LiPdIn2 intermetallic (Fm-3m) by r2SCAN => ρ_ph(300 K) along the best-conducting direction (r2SCAN) 9.59 μΩ-cm, resistivity anisotropy ρ_max/ρ_min (r2SCAN) 1, Ziman resistivity ρ_e-ph at T = 77 K (r²SCAN) 1.96 μΩ-cm, phonon-limited (1/ρ)(dρ/dT) at T = 300 K from r2SCAN 0.35 % per K, Drude relaxation time at 300 K 10.3 fs, r2SCAN plasma frequency 7.03 eV
CsBrO3 (caesium bromate) (R3m) by HSE06, of the electrons alone, at long wavelengths => birefringence Δn 0.112, refractive index 1.581; vs experiment: refractive index = 1.608 (hexagonal, at 589 nm, in the basal plane)
ZrTiN (Cmmm) by PBEsol => logarithmically averaged phonon energy ħω_log 28.4 meV, London magnetic penetration depth of the defect-free crystal 64 nm, superconducting coherence length in the clean limit 598 nm, electron–phonon coupling constant times mean square phonon energy 541 meV²
CdBrCl (R3m) by r2SCAN+D4 => magnetic moment 0.0 μB per atom
Ca2HgN (calcium mercury nitride) (P63/mmc) by r2SCAN+rVV10 => formation energy from the elements -0.8 eV/atom
PrHoO2Te (I4mm) by r2SCAN => D_calc 7.61 g/cm^3, formation energy with respect to competing phases 16 meV/atom
Ca2Al3O6 (I-43m) by r2SCAN with independent particles and HSE06's gap => ion-clamped dielectric constant within the independent-particle approximation (IPA) 3.76, polarization anisotropy of the absorption onset 0.00 eV, photovoltaic efficiency limit for an absorber thickness of 500 nm 19.1 %, abs. coeff. (589 nm) 47.91 per μm
Sr3Tl2H2 (strontium thallium hydride) (I4/mmm) by r2SCAN+rVV10 => D_calc 6.20 g/cm^3, formation energy with respect to competing phases 7 meV/atom, cohesive energy (E_coh) 2.76 eV/atom, DOS at E_F 0.27 per eV per atom
Li6AlCrO4F4 (P2/m) by r2SCAN+U => maximum local moment m_max 2.40 Bohr magnetons, saturation magnetisation μ_0M_s 0.00 T, magnetic energy difference ΔE = E_other − E_FM (lowest-energy other order) -41 meV per magnetic atom
Sb2O2ClF (Cm) by HSE06+D3 => volume per atom 19 A^3/atom
ordered LiMg0.5Hg0.5 (F-43m) by r2SCAN, from the optical spectrum => free-carrier plasma frequency ω_p 7.12 eV
RaPoO3 (Pm-3m) by HSE06 => HSE06 band gap 0.00 eV
MAX-phase Ti2GaN by r2SCAN => integrated solar absorptance A_sol of an optically flat surface 45 %, −ε_1/ε_2 at 633 nm 0.00, reflectivity at 633 nm 51 %, T_vis (daylight, 10 nm thick film) 19 %, 633 nm reflectivity contrast between light polarizations 6 points, second-highest principal plasma energy divided by the highest 1
BiMgI2 (R-3m) by rev-vdW-DF2 => volume per atom 36 A^3/atom
Ca3Pd2 intermetallic (R-3) by r2SCAN => magnetic moment 0.0 μB per atom
Cs2TlSb3O6 (C2) by HSE06 => calculated band gap 3.1 eV